Computed values

With PBEsol on rescaled r2SCAN geometries, we obtain for (111) cleavage with Be replacing Si atoms at the fracture plane in Si [Fd-3m] (Be areal density 1.95 nm⁻², i.e. 1 per 4 in-plane primitive cells, uncharged cell, interlayer spacing 2.36 Å at the cut) (remark: not checked against measurements) a change in the work of rigid separation from the pure host value, per beryllium atom of -0.91 eV, a rigid-block cohesive strength estimated at the separation of maximum traction in r2SCAN of 20.0 GPa and a relative change in peak traction compared with the pure crystal, estimated at the r2SCAN peak opening of -6.4 %. Calculations on (111) cleavage with Be replacing Cu atoms at the fracture plane in Cu [Fm-3m] (Be areal density 4.52 nm⁻², i.e. 1 per 4 in-plane primitive cells, uncharged cell, interlayer spacing 2.06 Å at the cut) with PBEsol on rescaled r2SCAN geometries (remark: not checked against measurements) yield a change in the work of rigid separation from the pure host value, per beryllium atom of 0.17 eV, a rigid-block cohesive strength estimated at the separation of maximum traction in r2SCAN of 24.3 GPa and a relative change in peak traction compared with the pure crystal, estimated at the r2SCAN peak opening of 2.7 %.